DFT results

Q: What does r²SCAN shifted to the HSE06 gap give for Al1 F6 Sc1 (No. 148)?
A: The static refractive index n(0) is 1.41, the ion-clamped dielectric constant is 1.98, the index of refraction at 589 nm is 1.41, the long-wavelength Δn is 0.000, the optical birefringence at 589 nm is 0.000 and the Abbe coefficient is 96.

Q: What does r²SCAN+rVV10 shifted to the HSE06 gap give for As2 In2 Sr1 (No. 10)?
A: The static refractive index n(0) is 3.37, the ion-clamped dielectric constant is 11.4, the index of refraction at 589 nm is 4.16, the long-wavelength Δn is 0.133, the optical birefringence at 589 nm is 0.270 and the direct absorption edge (α = 1 μm⁻¹) is 1.16 eV.

Task: estimate the r²SCAN shifted to the HSE06 gap + SOC result for tungsten ditelluride (WTe₂) (No. 160).
Answer: static refractive index n(0) 3.79, ion-clamped dielectric constant 14.3, index of refraction at 589 nm 4.31, long-wavelength Δn 0.820, optical birefringence at 589 nm 0.779 and direct absorption edge (α = 1 μm⁻¹) 1.14 eV

Q: What does r²SCAN shifted to the HSE06 gap give for Bi1 F4 Tl1 (No. 11)?
A: The static refractive index n(0) is 1.91, the ion-clamped dielectric constant is 3.65, the index of refraction at 589 nm is 1.96, the long-wavelength Δn is 0.096, the optical birefringence at 589 nm is 0.115 and the Abbe coefficient is 27.